amorphous InGaZnO4, O atom (bonded to 1 In, 1 Ga and 1 Zn; 3.41 Å from the defect) at interstitial H (charge -1; as H on metal; nearest metals Ga at 1.6 Å, Zn at 2.9 Å, Ga at 3.2 Å, In at 3.2 Å and Ga at 3.3 Å); LAK on r2SCAN geometries (remark: such values missed their lab check; a learned potential made the glass; usually not the lowest form at this charge); NQCC C_Q for ¹⁷O 4.79 MHz